First-principles data

Compound  Symmetry  System  Functional  Remark  Result
an extra Ga atom in amorphous Si2N2O  -  charge +2, Fermi level at mid-gap, mean over cells' lowest sites  HSE06 on r2SCAN geometries  not checked against measurements; a learned potential made the glass; the guest binds to a flaw of the glass in some cells; the glass settled further in some cells  solution energy (against a free Ga atom) 0.66 eV
parallel bilayer of CdI2-type ZnCl2 on H-MoTe2 in AbA BcA stacking  -  sites lettered from the bottom, anions in capitals, strained to a common lattice  HSE06-D3(BJ) on r2SCAN+rVV10 geometries  not checked against measurements  electrostatic potential step (vacuum above minus below) 117.9 mV
tantalum nitride (TaN)  P-6m2  vacancy-assisted Ag migration, on Ta's site, paired with a vacancy of Ta  optB86b-vdW on r2SCAN geometries  the same calculation in r2SCAN missed its lab check  activation energy of diffusion at a fixed vacancy concentration 2.44 eV
O interstitial in 1:3:6 (In:Ga:Zn) amorphous In-Ga-Zn oxide  -  at a site where it rests at charge 0 as a peroxide ion, with O bonded to Zn at 1.96 Å, Zn at 1.98 Å, and O bonded to Zn at 2.01 Å, Zn at 2.07 Å  HISS  a learned potential made the glass; not checked against measurements, and a related check on crystals missed; a single hole may be bound too weakly; one site in one model; includes a lasting rearrangement of the glass  effective correlation energy U -0.61 eV
amorphous phase of In-Ga-Zn-O with 1:1:4 cation stoichiometry  -  Zn atom (bonded to 6 O; to 4 O without the defect; 2.66 Å from the defect) at interstitial H (charge -1; as a hydroxyl; nearest metals Zn at 2.2 Å, Zn at 2.7 Å, In at 2.7 Å, Zn at 2.7 Å and Zn at 2.8 Å)  DFT-r2SCAN  not checked against measurements; a learned potential made the glass; it may ionize in a larger cell; metals trap two of the electrons, and in HSE06 such forms are almost never as stable as charge +1; without the cell's charged background, about 0.2 eV higher per unit of positive charge; with the core hole its sign may differ  initial-state Zn 1s binding-energy shift (relative to its element's mean in the defect-free film) -0.40 eV; initial-state Zn 1s binding-energy shift (relative to the same atom without the defect) -0.50 eV
gaseous Ru(allyl)Br(CO)2  -  name: (allyl)bromodicarbonylruthenium  ωB97M-V without VV10//ωB97X-D3(BJ)  not checked against measurements  mean static electronic polarizability 18.5 Å³
AlFI adsorbed on an aluminum-terminated γ-TiAl(110) slab  -  -  RPBE//rev-vdW-DF2  the same calculation in rev-vdW-DF2 missed its lab check  formation energy (against Al(s), HF(g), HI(g) and H2(g)) -3.23 eV
O-vacancy defect near the Hf0.5Zr0.5O2(100) (orthorhombic)/SiO2 (amorphous) interface  -  0.3 Å into the orthorhombic Hf0.5Zr0.5O2 from interface 2, at a site bonded to 1 Hf + 1 Si + 1 Zr  DFT-HSE06  one site in one model; the defect moves or rebonds away from this site  net spin moment (charge state +1) 1 μB; shortest distance across the vacancy, Si-Hf (charge state +1) 3.37 Å; largest Hirshfeld spin of one atom, on Zr (charge state +1) 0.34 μB
Sc-doped wurtzite GaN with Sc on 33.3% of cation sites  -  (0001) film at -3% biaxial strain, one quasi-random Ga32Sc16N48 cell, single domain  DFT-r2SCAN  not checked against measurements  piezoelectric constant e33 0.73 C/m²; piezoelectric constant e31 -0.64 C/m²; piezoelectric constant e15 -0.44 C/m²; piezoelectric constant e31,f of a clamped film -0.95 C/m²
Rh(C2H4)(CO) → Rh(C2H4) + CO (gas phase)  -  -  r2SCAN-D4//ωB97X-D3(BJ)  not checked against measurements  bond dissociation energy at 0 K 2.12 eV
sublimation 1/2 Al2(C3H7S)6(s) → AlC9H21S3(g) (C3H7S has SMILES CC(C)[S-])  -  molecular crystal, space group P-1, 1 formula unit per primitive cell, an ordered model of a disordered crystal  r2SCAN+rVV10//rev-vdW-DF2  the same calculation in rev-vdW-DF2 missed its lab check on differences between like compounds  static sublimation energy (no vibrations) 178.4 kJ/mol; sublimation enthalpy at 298 K (estimated as the static energy minus 2RT) 173.5 kJ/mol
intermetallic Al8Mo3  C2/m  r2SCAN structure, axes b < a < c  PBEsol + Boltzmann transport with a constant mean free path  the same calculation in r2SCAN missed its lab check; its Fermi surface is small, so slight doping could change this greatly; it has a gap, or nearly one, in some functional, so may be no metal; a component's sign depends on the scattering that is assumed  ordinary weak-field Hall coefficient at 295 K (negative if electron-like) (averaged over directions) -68.2 ×10⁻¹⁰ m³/C
baddeleyite (ZrO2)  -  point defect Sn_Zr, in its lowest form at each charge  DFT-HSE06  the supercell may bias an open shell's anisotropy; not checked against measurements  lowest principal value of the elastic dipole (positive if it expands the crystal) (charge +1, Fermi level at the valence band top) -1.6 eV; middle principal value of the elastic dipole (positive if it expands the crystal) (charge +1, Fermi level at the valence band top) 1.0 eV; highest principal value of the elastic dipole (positive if it expands the crystal) (charge +1, Fermi level at the valence band top) 4.4 eV
W4 adsorbed on CH3-terminated α-cristobalite SiO2(101) (4.9 Si-CH3/nm²)  -  lowest form found, unreacted with the surface  r2SCAN+rVV10  this method missed its lab check  energy per atom relative to the bulk metal 4.69 eV; binding energy per atom against free atoms (positive if bound) 3.66 eV; energy to split into adsorbed clusters of 2 and 2 atoms 5.66 eV
the aqueous equilibrium [Pb(C3H4N2)(H2O)3]²⁺ ⇌ [Pb(C3H4N2)(OH)(H2O)2]⁺ + H⁺  -  ligand, in any protonation state: imidazole  r2SCAN-D4/SMD//B3LYP-D4 with no outer waters and a literature proton hydration energy  the same calculation in ωB97M-V/SMD missed its lab check; the method's mean absolute error on like measurements is 4.0 log units  pKa at 25 °C 6.7
WOF3 on tetragonal WSi2(112) with Si termination  -  -  detailed balance with unit sticking on RPBE//rev-vdW-DF2  the same calculation in rev-vdW-DF2 missed its lab check on binding energies; some starts fell apart, so it may be short-lived  log10 of the desorption rate constant in s⁻¹ (200 °C) -3.6; log10 of the desorption rate constant in s⁻¹ (300 °C) 0.3; log10 of the desorption rate constant in s⁻¹ (400 °C) 3.0
Si(111) capped by a monolayer of F, one on each topmost Si  -  etch step (*Si)2SiF2 + HF(g) → (*Si)SiF3 + *SiH (HF breaking the Si-Si back bond; once the site has reacted with 1 F2), 1.15 nm² cell  HSE06-D3(BJ)//r2SCAN+rVV10 with a CCSD(T) cluster correction  r2SCAN+rVV10 missed its lab check on barriers; an adsorbed atom starts beneath the surface; other bonds change too  reverse barrier 2.60 eV
rutile SnO2  P4_2/mnm  point defect Al_Sn, charge 0, spin 1/2, about C2v symmetry, nucleus: O with 1 Al at 2.12 Å and 2 Sn at 2.21 Å, with the most spin  DD-PBE0 on HSE06 geometries  -  isotropic ¹⁷O hyperfine coupling a -50.8 MHz; axial ¹⁷O hyperfine coupling b (A∥ = a + 2b) -128 MHz; quadrupole coupling eQVzz/h of ¹⁷O -12.7 MHz; net spin on the atom (in its Voronoi cell) 0.874 electrons
orthorhombic PtSi  Pnma  r2SCAN structure, axes b < a < c  DFT-PBEsol  the lattice has imaginary phonons at 295 K in one or more functionals  ballistic conductance per area (across the (001) plane) 0.399 ×10¹⁵ S/m²; ballistic conductance per area (across the (100) plane) 0.443 ×10¹⁵ S/m²; ballistic conductance per area (across the (010) plane) 0.432 ×10¹⁵ S/m²; ballistic conductance per area (across the (110) plane) 0.440 ×10¹⁵ S/m²; ballistic conductance per area (across the (101) plane) 0.446 ×10¹⁵ S/m²; ballistic conductance per area (across the (011) plane) 0.438 ×10¹⁵ S/m²
free-standing (110)-oriented anatase TiO2 film (I41/amd, 12 cation layers thick)  -  bare  r2SCAN+rVV10  not checked against measurements  spacing between cation layers 1 and 2 (counted from the surface, mean of both faces) 0.775 Å; spacing between cation layers 2 and 3 (counted from the surface, mean of both faces) 1.673 Å; spacing between cation layers 3 and 4 (counted from the surface, mean of both faces) 1.122 Å; spacing between cation layers 4 and 5 (counted from the surface, mean of both faces) 1.490 Å; spacing between cation layers 5 and 6 (counted from the surface, mean of both faces) 1.213 Å; spacing between cation layers 6 and 7 (counted from the surface, mean of both faces) 1.449 Å
clean Mo(110)  -  reaction Ru(EtCp)2 → C14H17Ru* + H* (by C-H scission; Ru(EtCp)2 = bis(ethylcyclopentadienyl)ruthenium) at a full inhibitor layer of (dimethylamino)trimethylsilane (bound by SiMe3(NMe2) → SiC5H14N* + ½ H2; 2.0 per nm²), 1.54 nm² cell, gas at 10 Pa  transition-state theory on optB88-vdW//r2SCAN+rVV10  not checked against measurements; assumes that the H is carried off; the inhibitors move aside, over an unknown barrier; with estimated vibrations  log10 of the net rate per site in s⁻¹, ignoring competing reactions (150 °C) -5.8; log10 of the net rate per site in s⁻¹, ignoring competing reactions (250 °C) -5.0; log10 of the net rate per site in s⁻¹, ignoring competing reactions (350 °C) -4.4
monoclinic (P21/c) Hf0.5Zr0.5O2 with La on 3.12% and Ga on 3.12% of cation sites and compensating vacancies on 1.56% of O sites  -  stress-free, one quasi-random Hf15Zr15LaGaO63 cell  r2SCAN+rVV10  not checked against measurements  mean optical permittivity 4.70
amorphous Al2O3 with 7.2 OH per nm²  -  reaction O-H* + SiMe3(NMe2) → O-SiMe3* + HNMe2 (SiMe3(NMe2) = (dimethylamino)trimethylsilane), 1.11 nm² cell  HSE06-D3(BJ)//r2SCAN+rVV10  not checked against measurements; one patch of a glass that a learned potential made; the gaseous product is hardly bound there; the slab has a lower form  reaction energy (from the separated reactants to the adsorbed products) -0.44 eV
aqueous cleavage of the Si-N bond of Si(SiH3)(NH2)2-NHSiH3 (a cluster model of silicon-rich nitride) by OH⁻  -  3 further explicit waters, etchant at 1 mol/L, associative path  r2SCAN-D4/SMD//B3LYP-D4  this method missed its lab check  Gibbs energy of the reactant complex relative to the separated reactants (25 °C) 26.7 kJ/mol; Gibbs energy of the first transition state relative to the separated reactants (Si-O forms, 25 °C) 45.8 kJ/mol; Gibbs energy of the intermediate relative to the separated reactants (adduct, 25 °C) 20.5 kJ/mol; Gibbs energy of the second transition state relative to the separated reactants (Si-N breaks and H transfer, 25 °C) 39.9 kJ/mol; Gibbs energy of the product complex relative to the separated reactants (25 °C) -30.1 kJ/mol